AsN7Pt4 (space group R3, No. 146) was studied in HSE, where its calculated Eg (direct) equals 1.052 eV.
CuMgRbTe2 (space group I-4m2, No. 119) (+3% axial strain in the [110] direction) was studied in r²SCAN, where its electron band mass equals 0.20 mₑ.
Within HSE, Hg3MgS4 (space group R3m, No. 160) ((0001) plane strained biaxially by +1.6%) is found to have a strain perpendicular to the (0001) plane of -1.328 %.
Within PET-OMat-S (machine-learned potential), Ca8Ni3Pt (space group Pm, No. 6) is found to have a bulk modulus of 25 GPa.